- bare ruthenium(0001), HfCl4 adsorbed on a full inhibitor layer of 1,3-diisopropylimidazol-2-ylidene (bound by IiPr → C9H15N2* + ½ H2; 1.9 per nm²), cell footprint 1.57 nm²: transition-state theory on optB88-vdW//r2SCAN+rVV10 (remark: not checked against measurements; with estimated vibrations) molecular desorption activation energy from the local Arrhenius slope at 250 °C 0.49 eV, common logarithm of k_des in s⁻¹ for the molecularly adsorbed species leaving intact at 150 °C 10.6, common logarithm of k_des in s⁻¹ for the molecularly adsorbed species leaving intact at 250 °C 11.7, common logarithm of k_des in s⁻¹ for the molecularly adsorbed species leaving intact at 350 °C 12.5
- clean (100)-oriented TiN surface, tricarbonyl(trimethylenemethane)ruthenium adsorbed on a full inhibitor layer of dichlorodimethylsilane (bound by SiMe2Cl2 → SiC2H6Cl* + Cl*; 1.7 per nm²), cell footprint 1.78 nm²: transition-state theory on r2SCAN+rVV10 (remark: not checked against measurements; its electronic state is in doubt; with estimated vibrations) molecular desorption activation energy from the local Arrhenius slope at 250 °C 1.05 eV, log10 of the prefactor of molecular desorption in s⁻¹ at 250 °C 17.5, common logarithm of k_des in s⁻¹ for the molecularly adsorbed species leaving intact at 150 °C 4.9, common logarithm of k_des in s⁻¹ for the molecularly adsorbed species leaving intact at 250 °C 7.4, common logarithm of k_des in s⁻¹ for the molecularly adsorbed species leaving intact at 350 °C 9.0
- bare tungsten(110), trimethylaluminium adsorbed on a full inhibitor layer of aniline (bound by aniline → C6H6N* + ½ H2; 2.7 per nm²), less one molecule per cell,, cell footprint 1.48 nm²: transition-state theory on optB88-vdW//r2SCAN+rVV10 (remark: not checked against measurements; with estimated vibrations) molecular desorption activation energy from the local Arrhenius slope at 250 °C 1.73 eV, common logarithm of k_des in s⁻¹ for the molecularly adsorbed species leaving intact at 150 °C -1.4, common logarithm of k_des in s⁻¹ for the molecularly adsorbed species leaving intact at 250 °C 2.6, common logarithm of k_des in s⁻¹ for the molecularly adsorbed species leaving intact at 350 °C 5.3
- bare Co(0001), dicarbonyl(cyclopentadienyl)cobalt adsorbed on a full inhibitor layer of aniline (bound by aniline → C6H6N* + ½ H2; 2.0 per nm²), less one molecule per cell,, 1.47 nm² cell: transition-state theory on optB88-vdW//r2SCAN+rVV10 (remark: not checked against measurements; with estimated vibrations) molecular desorption activation energy from the local Arrhenius slope at 250 °C 2.69 eV, common logarithm of k_des in s⁻¹ for the molecularly adsorbed species leaving intact at 150 °C -13.5, common logarithm of k_des in s⁻¹ for the molecularly adsorbed species leaving intact at 250 °C -7.3, common logarithm of k_des in s⁻¹ for the molecularly adsorbed species leaving intact at 350 °C -3.1
- amorphous Al2O3 with 7.2 OH/nm², (cyclopentadienyl)indium adsorbed on a full inhibitor layer of (dimethylamino)trimethylsilane (bound by SiMe3(NMe2) + H* → SiC3H9* + C2H7N; 2.7 per nm²), less one molecule per cell,, cell footprint 1.11 nm²: transition-state theory on optB88-vdW//r2SCAN+rVV10 (remark: not checked against measurements; one patch of a glass that a learned potential made; the slab has a lower form; with estimated vibrations) molecular desorption activation energy from the local Arrhenius slope at 250 °C 0.93 eV, common logarithm of k_des in s⁻¹ for the molecularly adsorbed species leaving intact at 150 °C 5.1, common logarithm of k_des in s⁻¹ for the molecularly adsorbed species leaving intact at 250 °C 7.2, common logarithm of k_des in s⁻¹ for the molecularly adsorbed species leaving intact at 350 °C 8.6
- disordered RuO2 layer on Ru(0001), with 3.8 OH per nm² (a model of ruthenium's native oxide), H2O adsorbed on a full inhibitor layer of (dimethylamino)trimethylsilane (bound by SiMe3(NMe2) + H* → SiC3H9* + C2H7N; 2.5 per nm²), 1.57 nm² cell: transition-state theory on r2SCAN+rVV10 (remark: this method missed its lab check on layers' densities and losses; one patch of a glass that a learned potential made) molecular desorption activation energy from the local Arrhenius slope at 250 °C 0.87 eV, log10 of the prefactor of molecular desorption in s⁻¹ at 250 °C 17.2, common logarithm of k_des in s⁻¹ for the molecularly adsorbed species leaving intact at 150 °C 6.8, common logarithm of k_des in s⁻¹ for the molecularly adsorbed species leaving intact at 250 °C 8.8, common logarithm of k_des in s⁻¹ for the molecularly adsorbed species leaving intact at 350 °C 10.1, common logarithm of k_des in s⁻¹ for the molecularly adsorbed species leaving intact at 450 °C 11.1
- methylated amorphous SiO2 (a model of SiOCH), with 2.8 Si-CH3 and 1.4 OH per nm², bis(acetylacetonato)dicarbonylruthenium adsorbed on a full inhibitor layer of acetic acid (bound by AcOH + OH* → C2H3O2* + H2O; 0.7 per nm²), 1.45 nm² cell: transition-state theory on rev-vdW-DF2//r2SCAN+rVV10 (remark: not checked against measurements; crowded by its periodic images; one patch of a glass that a learned potential made; the slab may have a lower form; with estimated vibrations) molecular desorption activation energy from the local Arrhenius slope at 250 °C 0.77 eV, common logarithm of k_des in s⁻¹ for the molecularly adsorbed species leaving intact at 150 °C 9.5, common logarithm of k_des in s⁻¹ for the molecularly adsorbed species leaving intact at 250 °C 11.3, common logarithm of k_des in s⁻¹ for the molecularly adsorbed species leaving intact at 350 °C 12.5
- w-CoO(0001) with a bridging OH density of 5.7 × 10¹⁴ cm⁻² (Co native oxide model), bis(ethylcyclopentadienyl)ruthenium adsorbed on a full inhibitor layer of 3-hexyne (bound by hexyne + H* → C6H11*; 2.8 per nm²), less one molecule per cell,, cell footprint 1.40 nm²: transition-state theory on rev-vdW-DF2//r2SCAN+rVV10 (remark: not checked against measurements; this method nearly closes the oxide's gap; with estimated vibrations) molecular desorption activation energy from the local Arrhenius slope at 250 °C 0.70 eV, common logarithm of k_des in s⁻¹ for the molecularly adsorbed species leaving intact at 150 °C 9.8, common logarithm of k_des in s⁻¹ for the molecularly adsorbed species leaving intact at 250 °C 11.5, common logarithm of k_des in s⁻¹ for the molecularly adsorbed species leaving intact at 350 °C 12.5
- bare C54-TiSi2(001), tricarbonyl(trimethylenemethane)ruthenium adsorbed on a full inhibitor layer of bis(dimethylamino)dimethylsilane (bound by SiMe2(NMe2)2 → SiC4H12N* + C2H6N*; 1.3 per nm²), less one molecule per cell,, 1.57 nm² cell: transition-state theory on optB88-vdW//r2SCAN+rVV10 (remark: not checked against measurements; the adsorbed molecule has taken so much charge that it has all but reacted; the slab has a lower form; with estimated vibrations) molecular desorption activation energy from the local Arrhenius slope at 250 °C 2.84 eV, common logarithm of k_des in s⁻¹ for the molecularly adsorbed species leaving intact at 150 °C -14.6, common logarithm of k_des in s⁻¹ for the molecularly adsorbed species leaving intact at 250 °C -8.1, common logarithm of k_des in s⁻¹ for the molecularly adsorbed species leaving intact at 350 °C -3.7
- amorphous MoO3 with 4.1 OH/nm² (model of the native oxide on Mo), MoCl5 adsorbed on a full inhibitor layer of pyridine (bound by pyridine → C5H4N* + H*; 2.0 per nm²), cell footprint 1.46 nm²: transition-state theory on HSE06-D3(BJ)//r2SCAN+rVV10 (remark: not checked against measurements; its electronic state is in doubt; one patch of a glass that a learned potential made; with estimated vibrations) molecular desorption activation energy from the local Arrhenius slope at 400 °C 1.68 eV, common logarithm of k_des in s⁻¹ for the molecularly adsorbed species leaving intact at 250 °C 0.7, common logarithm of k_des in s⁻¹ for the molecularly adsorbed species leaving intact at 400 °C 4.3, common logarithm of k_des in s⁻¹ for the molecularly adsorbed species leaving intact at 550 °C 6.6
- amorphous HfO2 with 6.7 OH/nm², trimethylindium adsorbed on a full inhibitor layer of butanethiol (bound by BuSH + OH* → C4H9S* + H2O; 3.3 per nm²), cell footprint 1.19 nm²: transition-state theory on optB88-vdW//r2SCAN+rVV10 (remark: not checked against measurements; one patch of a glass that a learned potential made; with estimated vibrations) molecular desorption activation energy from the local Arrhenius slope at 250 °C 0.96 eV, common logarithm of k_des in s⁻¹ for the molecularly adsorbed species leaving intact at 150 °C 7.6, common logarithm of k_des in s⁻¹ for the molecularly adsorbed species leaving intact at 250 °C 9.8, common logarithm of k_des in s⁻¹ for the molecularly adsorbed species leaving intact at 350 °C 11.2
- θ-TaN(0001) (full NH layer at the lattice positions of the next N), bis(ethylcyclopentadienyl)ruthenium adsorbed, cell footprint 0.89 nm²: transition-state theory on optB88-vdW//r2SCAN+rVV10 (remark: not checked against measurements; a structure isn't fully relaxed; crowded by its periodic images; its electronic state is in doubt) molecular desorption activation energy from the local Arrhenius slope at 250 °C 1.09 eV, common logarithm of k_des in s⁻¹ for the molecularly adsorbed species leaving intact at 150 °C 4.5, common logarithm of k_des in s⁻¹ for the molecularly adsorbed species leaving intact at 250 °C 7.0, common logarithm of k_des in s⁻¹ for the molecularly adsorbed species leaving intact at 350 °C 8.7, common logarithm of k_des in s⁻¹ for the molecularly adsorbed species leaving intact at 450 °C 9.9
- amorphous Si3N4 with 4.3×10¹⁴ cm⁻² NH2 and 4.3×10¹⁴ cm⁻² NH, dicobalt hexacarbonyl tert-butylacetylene adsorbed, cell footprint 1.16 nm²: transition-state theory on HSE06-D3(BJ)//r2SCAN+rVV10 (remark: not checked against measurements; a lower, reacted state exists; one patch of a glass that a learned potential made; the slab has a lower form) molecular desorption activation energy from the local Arrhenius slope at 250 °C 0.96 eV, common logarithm of k_des in s⁻¹ for the molecularly adsorbed species leaving intact at 150 °C 7.3, common logarithm of k_des in s⁻¹ for the molecularly adsorbed species leaving intact at 250 °C 9.5, common logarithm of k_des in s⁻¹ for the molecularly adsorbed species leaving intact at 350 °C 11.0, common logarithm of k_des in s⁻¹ for the molecularly adsorbed species leaving intact at 450 °C 12.0
- clean (111) face of CoSi2 exposing a Si-Co-Si triple layer, MoO2Cl2 adsorbed on a full inhibitor layer of aniline (bound by aniline → C6H6N* + H*; 3.6 per nm²), cell footprint 1.10 nm²: transition-state theory on r2SCAN+rVV10 (remark: not checked against measurements; with estimated vibrations) molecular desorption activation energy from the local Arrhenius slope at 400 °C 0.46 eV, log10 of the prefactor of molecular desorption in s⁻¹ at 400 °C 16.4, common logarithm of k_des in s⁻¹ for the molecularly adsorbed species leaving intact at 250 °C 12.0, common logarithm of k_des in s⁻¹ for the molecularly adsorbed species leaving intact at 400 °C 13.0
- bare Mo(110), MoO2Cl2 adsorbed on a full inhibitor layer of octylphosphonic acid (bound by OctPO3H2 → PC8H18O3* + ½ H2; 5.9 per nm²), 1.54 nm² cell: transition-state theory on optB88-vdW//r2SCAN+rVV10 (remark: not checked against measurements; with estimated vibrations) molecular desorption activation energy from the local Arrhenius slope at 400 °C 0.51 eV, common logarithm of k_des in s⁻¹ for the molecularly adsorbed species leaving intact at 250 °C 11.5, common logarithm of k_des in s⁻¹ for the molecularly adsorbed species leaving intact at 400 °C 12.6
- clean (110)-oriented NiAl surface, MoCl5 adsorbed on a full inhibitor layer of butanethiol (bound by BuSH → C4H9S* + ½ H2; 6.5 per nm²), cell footprint 0.92 nm²: transition-state theory on optB88-vdW//r2SCAN+rVV10 (remark: not checked against measurements; the adsorbed precursor is ionized, so this holds only at about one per cell; with estimated vibrations) molecular desorption activation energy from the local Arrhenius slope at 400 °C 1.12 eV, common logarithm of k_des in s⁻¹ for the molecularly adsorbed species leaving intact at 250 °C 6.0, common logarithm of k_des in s⁻¹ for the molecularly adsorbed species leaving intact at 400 °C 8.5, common logarithm of k_des in s⁻¹ for the molecularly adsorbed species leaving intact at 550 °C 10.0
- OH-terminated a-WO3 (4.1 OH/nm²) as a model for tungsten native oxide, tricarbonyl(trimethylenemethane)ruthenium adsorbed on a full inhibitor layer of 3-hexyne (bound by hexyne + H* → C6H11*; 2.7 per nm²), cell footprint 1.46 nm²: transition-state theory on r2SCAN+rVV10 (remark: not checked against measurements; one patch of a glass that a learned potential made; with estimated vibrations) molecular desorption activation energy from the local Arrhenius slope at 250 °C 0.58 eV, log10 of the prefactor of molecular desorption in s⁻¹ at 250 °C 17.6, common logarithm of k_des in s⁻¹ for the molecularly adsorbed species leaving intact at 150 °C 10.6, common logarithm of k_des in s⁻¹ for the molecularly adsorbed species leaving intact at 250 °C 12.0, common logarithm of k_des in s⁻¹ for the molecularly adsorbed species leaving intact at 350 °C 12.8
- amorphous InGaZnO4 with 6.9 OH/nm², tricarbonyl(2,3-dimethylbutadiene)ruthenium adsorbed, cell footprint 1.16 nm²: transition-state theory on ωB97M-V//r2SCAN+rVV10 (remark: not checked against measurements; one patch of a glass that a learned potential made; the slab has a lower form) molecular desorption activation energy from the local Arrhenius slope at 250 °C 0.81 eV, common logarithm of k_des in s⁻¹ for the molecularly adsorbed species leaving intact at 150 °C 8.3, common logarithm of k_des in s⁻¹ for the molecularly adsorbed species leaving intact at 250 °C 10.2, common logarithm of k_des in s⁻¹ for the molecularly adsorbed species leaving intact at 350 °C 11.4, common logarithm of k_des in s⁻¹ for the molecularly adsorbed species leaving intact at 450 °C 12.3
- bare platinum(111), MoCl5 adsorbed on a full inhibitor layer of butylphosphonic acid (bound by BuPO3H2 → PC4H10O3* + ½ H2; 4.8 per nm²), cell footprint 1.67 nm²: transition-state theory on r2SCAN+rVV10 (remark: not checked against measurements; with estimated vibrations) molecular desorption activation energy from the local Arrhenius slope at 400 °C 0.96 eV, log10 of the prefactor of molecular desorption in s⁻¹ at 400 °C 18.2, common logarithm of k_des in s⁻¹ for the molecularly adsorbed species leaving intact at 250 °C 8.9, common logarithm of k_des in s⁻¹ for the molecularly adsorbed species leaving intact at 400 °C 11.0, common logarithm of k_des in s⁻¹ for the molecularly adsorbed species leaving intact at 550 °C 12.3
- bare WC(0001) with W termination, (cyclopentadienyl)tris(dimethylamido)hafnium adsorbed, cell footprint 0.88 nm²: transition-state theory on rev-vdW-DF2//r2SCAN+rVV10 (remark: not checked against measurements) molecular desorption activation energy from the local Arrhenius slope at 250 °C 3.17 eV, common logarithm of k_des in s⁻¹ for the molecularly adsorbed species leaving intact at 150 °C -13.5, common logarithm of k_des in s⁻¹ for the molecularly adsorbed species leaving intact at 250 °C -6.2, common logarithm of k_des in s⁻¹ for the molecularly adsorbed species leaving intact at 350 °C -1.3, common logarithm of k_des in s⁻¹ for the molecularly adsorbed species leaving intact at 450 °C 2.2
- bare Cu(110), MoO2Cl2 adsorbed on a full inhibitor layer of aniline (bound by aniline → C6H6N* + ½ H2; 3.7 per nm²), less one molecule per cell,, 1.08 nm² cell: transition-state theory on rev-vdW-DF2//r2SCAN+rVV10 (remark: not checked against measurements; with estimated vibrations) molecular desorption activation energy from the local Arrhenius slope at 400 °C 2.02 eV, common logarithm of k_des in s⁻¹ for the molecularly adsorbed species leaving intact at 250 °C -2.3, common logarithm of k_des in s⁻¹ for the molecularly adsorbed species leaving intact at 400 °C 2.1, common logarithm of k_des in s⁻¹ for the molecularly adsorbed species leaving intact at 550 °C 4.8
- Si0.5Ge0.5(100)-2×1 surface with one hydrogen atom bonded to each end of every dimer, MoOCl4 adsorbed, cell footprint 1.22 nm²: transition-state theory on rev-vdW-DF2//r2SCAN+rVV10 (remark: not checked against measurements; an electron probably moves on adsorption; one random arrangement of the alloy) molecular desorption activation energy from the local Arrhenius slope at 250 °C 0.74 eV, common logarithm of k_des in s⁻¹ for the molecularly adsorbed species leaving intact at 150 °C 7.8, common logarithm of k_des in s⁻¹ for the molecularly adsorbed species leaving intact at 250 °C 9.5, common logarithm of k_des in s⁻¹ for the molecularly adsorbed species leaving intact at 350 °C 10.6, common logarithm of k_des in s⁻¹ for the molecularly adsorbed species leaving intact at 450 °C 11.4